{"compound": "Mo₁₁W₅", "space_group": "#6", "method": "r2SCAN meta-GGA", "states at the Fermi level [per eV per atom]": 0.52}
{"compound": "Rb2CoFeSe4", "space_group": "Fddd", "method": "r²SCAN+rVV10", "states at the Fermi level [per eV per atom]": 0.48}
{"compound": "In₃IrMg₃Ni₂", "space_group": "#189", "method": "r2SCAN meta-GGA", "states at the Fermi level [per eV per atom]": 0.42}
{"compound": "BiGe₂Sr₂", "space_group": "#127", "method": "r²SCAN+rVV10", "states at the Fermi level [per eV per atom]": 0.24}
{"compound": "PtIn5", "space_group": "P21/m", "method": "r2SCAN meta-GGA", "states at the Fermi level [per eV per atom]": 0.39}
{"compound": "LaO₁₂Sr₃Ti₄", "space_group": "#38", "method": "r²SCAN+U", "states at the Fermi level [per eV per atom]": 0.15}
{"compound": "Sc3Pd2CuIn3", "space_group": "P-62m", "method": "r2SCAN meta-GGA", "states at the Fermi level [per eV per atom]": 0.47}
{"compound": "Co₂CuPd₆", "space_group": "#187", "method": "r2SCAN meta-GGA", "states at the Fermi level [per eV per atom]": 0.84}
{"compound": "AuPt₆Zn", "space_group": "#123", "method": "r2SCAN meta-GGA", "states at the Fermi level [per eV per atom]": 0.83}
{"compound": "Mg₆Sr₂Zn₃", "space_group": "#189", "method": "r2SCAN meta-GGA", "states at the Fermi level [per eV per atom]": 0.66}
{"compound": "CaNi₂Sn₂", "space_group": "#139", "method": "r2SCAN meta-GGA", "states at the Fermi level [per eV per atom]": 0.60}
{"compound": "Al₄NiRhSc₂", "space_group": "#38", "method": "r2SCAN meta-GGA", "states at the Fermi level [per eV per atom]": 0.57}
{"compound": "BaYSi2", "space_group": "Cmcm", "method": "r2SCAN meta-GGA", "states at the Fermi level [per eV per atom]": 0.14}
{"compound": "GeMn₄Ni₄Si₃", "space_group": "#6", "method": "r2SCAN meta-GGA", "states at the Fermi level [per eV per atom]": 0.29}
{"compound": "La₃Te₅", "space_group": "#193", "method": "r²SCAN+rVV10", "states at the Fermi level [per eV per atom]": 0.058}
{"compound": "In₈Nd₄Ni₇", "space_group": "#65", "method": "r2SCAN meta-GGA", "states at the Fermi level [per eV per atom]": 0.50}